Calculated properties

| compound | symmetry | case | theory | remark | result |
|---|---|---|---|---|---|
| Mo2SSe2Te | #156 | biaxial ε∥ = -0.8%, (0001) plane | DFT (LDA) | - | strain energy 2.105 meV per atom; avg. in-plane stress (+ = tension) -1.915 GPa |
| CuCa2O2Cl2 | #139 | (001) plane strained biaxially by +2%, remaining dimensions unchanged | PET-OMAD-S (machine-learned potential) | - | strain energy 9.061 meV per atom; avg. in-plane stress (+ = tension) 4.415 GPa |
| Ti2ZrHfO8 | #21 | -3% uniaxial strain parallel to [010] | DFT-PBE | - | strain energy 4.837 meV per atom; axial stress under uniaxial loading (tensile positive) -3.813 GPa |
| Cd7MgSe3Te5 | #8 | +0.5% uniaxial strain parallel to [010] | DFT-PBE | - | strain energy 0.089 meV per atom; axial stress under uniaxial loading (tensile positive) 0.181 GPa |
| AlScLa2O6 | #148 | (0001) plane strained biaxially by +1.6%, remaining dimensions unchanged | SevenNet-l3i5+D3(BJ) (machine-learned potential) | - | strain energy 8.146 meV per atom; avg. in-plane stress (+ = tension) 6.534 GPa |
| Co3InN | Pm-3m | -2% uniaxial strain along [111] | SevenNet-l3i5 (machine-learned potential) | - | strain energy 1.378 meV per atom; axial stress under uniaxial loading (tensile positive) -1.921 GPa |
| wurtzite ZnS | P63mc | -1.6% biaxial strain in the (0001) plane | DFT-PBEsol | - | strain energy 5.261 meV per atom; avg. in-plane stress (+ = tension) -2.636 GPa |
| ordered Sn0.625Si0.375 | #1 | biaxial ε∥ = -0.8%, (001) plane | SevenNet-0 (machine-learned potential) | - | strain energy 0.658 meV per atom; avg. in-plane stress (+ = tension) -0.474 GPa |
| SnGe2Te3 | #8 | biaxial ε∥ = -3%, (100) plane | PET-OMat-S (machine-learned potential) | - | strain energy 16.48 meV per atom; avg. in-plane stress (+ = tension) -3.082 GPa |
| Nb3TiO8 | #71 | biaxial ε∥ = -3%, (001) plane | CHGNet 0.3.0 (machine-learned potential) | - | strain energy 27.61 meV per atom; avg. in-plane stress (+ = tension) -14.28 GPa |
| ordered Cd0.8Hg0.2S | #44 | (001) plane strained biaxially by +3%, remaining dimensions unchanged | HSE06+D3(BJ) | doubtful: it includes the strain energy of another functional's geometry | strain energy 21.74 meV per atom |
| Sn2Sb2Te5 | R3m | +2% biaxial strain in the (0001) plane, other dimensions held | r2SCAN+rVV10 | - | strain energy 7.144 meV per atom; avg. in-plane stress (+ = tension) 1.649 GPa |